Q: What does r2SCAN with a full core hole give for an O atom (neighbours Ga at 1.88 Å (which has 4 O), Zn at 1.98 Å (4 O), Zn at 2.15 Å (5 O), In at 2.23 Å (6 O)) in amorphous InGaZnO_x (In/Ga/Zn molar ratio 2/1/1) (pristine, quenched model 8, 1 eV broadening, energies calibrated against the measured ZnO peak) (remark: not checked against measurements; a learned potential made the glass)?
A: The peak cross-section of the O K-edge absorption (1st of 3 peaks) is 1.21 Mb, the peak cross-section of the O K-edge absorption (2nd of 3 peaks) is 1.01 Mb and the peak cross-section of the O K-edge absorption (3rd of 3 peaks) is 0.52 Mb.

Q: What does r2SCAN with half a core hole give for an O atom (neighbours Zn at 2.01 Å (which has 4 O), Zn at 2.05 Å (4 O), Zn at 2.06 Å (4 O), In at 2.18 Å (5 O)) in In-Zn-O in the amorphous phase (In:Zn at. ratio 1:3) (pristine, quenched model 5, 1 eV broadening, energies calibrated against the measured ZnO peak) (remark: not checked against measurements; a learned potential made the glass)?
A: The peak cross-section of the O K-edge absorption (1st of 3 peaks) is 1.29 Mb, the peak cross-section of the O K-edge absorption (2nd of 3 peaks) is 0.76 Mb and the peak cross-section of the O K-edge absorption (3rd of 3 peaks) is 0.54 Mb.

Task: estimate the LAK with a full core hole on r2SCAN geometries result for an O atom (neighbours Zn at 2.01 Å (which has 4 O), Zn at 2.04 Å (5 O), Zn at 2.09 Å (4 O), In at 2.21 Å (5 O)) in In-Zn-O in the amorphous phase (In:Zn at. ratio 1:2) (pristine, quenched model 4, 1 eV broadening, energies calibrated against the measured ZnO peak) (remark: not checked against measurements; a learned potential made the glass).
Answer: peak cross-section of the O K-edge absorption (1st of 3 peaks) 1.02 Mb, peak cross-section of the O K-edge absorption (2nd of 3 peaks) 1.06 Mb and peak cross-section of the O K-edge absorption (3rd of 3 peaks) 0.37 Mb

Task: estimate the LAK with a full core hole on r2SCAN geometries result for an O atom (neighbours Zn at 1.88 Å (which has 4 O), Zn at 1.93 Å (4 O), In at 2.07 Å (5 O); 3.32 Å from the defect) at an O vacancy (charge 0; the missing O was bonded to 3 In; nearest metals In at 1.8 Å, In at 1.9 Å, In at 2.3 Å, Zn at 3.1 Å and Zn at 3.2 Å) in amorphous In-Zn oxide (In:Zn = 1:5) (1 eV broadening, energy scale calibrated to ZnO's measured peak) (remark: not checked against measurements; a learned potential made the glass).
Answer: peak cross-section of the O K-edge absorption (1st of 5 peaks) 0.44 Mb, peak cross-section of the O K-edge absorption (2nd of 5 peaks) 0.79 Mb, peak cross-section of the O K-edge absorption (3rd of 5 peaks) 0.68 Mb, peak cross-section of the O K-edge absorption (4th of 5 peaks) 0.56 Mb and peak cross-section of the O K-edge absorption (5th of 5 peaks) 0.46 Mb

Q: What does LAK with a full core hole on r2SCAN geometries give for an O atom (of a hydroxyl; neighbours In at 2.27 Å (which has 5 O), In at 2.39 Å (6 O), In at 2.43 Å (6 O); H at 0.976 Å; 0.98 Å from the defect) at interstitial H (charge +1; as a hydroxyl; nearest metals In at 2.4 Å, In at 2.5 Å, In at 2.6 Å, In at 2.8 Å and In at 3.3 Å) in In-Zn-O in the amorphous phase (In:Zn at. ratio 5:1) (spectral broadening 1 eV, measured ZnO peak used as the energy calibration standard) (remark: not checked against measurements; a learned potential made the glass)?
A: The peak cross-section of the O K-edge absorption (1st of 2 peaks) is 1.26 Mb and the peak cross-section of the O K-edge absorption (2nd of 2 peaks) is 0.89 Mb.

Task: estimate the r2SCAN with half a core hole result for an O atom (neighbours Ga at 1.96 Å (which has 4 O), In at 2.09 Å (5 O), In at 2.17 Å (5 O), Zn at 2.25 Å (5 O); 1.8 Å from the defect) at an O vacancy (charge +2; the missing O was bonded to 2 In and 1 Ga; nearest metals In at 2.0 Å, Ga at 2.1 Å, Ga at 2.5 Å, In at 2.7 Å and Ga at 3.3 Å) in amorphous InGaZnO₄ quenched at 3 K/ps (spectral broadening 1 eV, measured ZnO peak used as the energy calibration standard) (remark: not checked against measurements; a learned potential made the glass).
Answer: peak cross-section of the O K-edge absorption (1st of 2 peaks) 1.32 Mb and peak cross-section of the O K-edge absorption (2nd of 2 peaks) 0.77 Mb

Task: estimate the r2SCAN with half a core hole result for an O atom (neighbours In at 2.13 Å (which has 6 O), In at 2.21 Å (6 O), In at 2.31 Å (6 O), In at 2.64 Å (7 O)) in amorphous In-Ga oxide (In:Ga = 3:1) (defect-free, quenched sample 8, 1 eV broadening, energy scale calibrated to ZnO's measured peak) (remark: not checked against measurements; a learned potential made the glass).
Answer: peak cross-section of the O K-edge absorption (1st of 2 peaks) 1.22 Mb and peak cross-section of the O K-edge absorption (2nd of 2 peaks) 0.96 Mb

Q: What does r2SCAN with half a core hole give for an O atom (neighbours Ga at 1.85 Å (which has 4 O), Ga at 1.87 Å (5 O), Zn at 2.08 Å (4 O)) in Ga-Zn-O in the amorphous phase (Ga:Zn at. ratio 5:1) (pristine, quenched model 2, 1 eV broadening, energies calibrated against the measured ZnO peak) (remark: not checked against measurements; a learned potential made the glass)?
A: The peak cross-section of the O K-edge absorption (1st of 2 peaks) is 1.11 Mb and the peak cross-section of the O K-edge absorption (2nd of 2 peaks) is 1.36 Mb.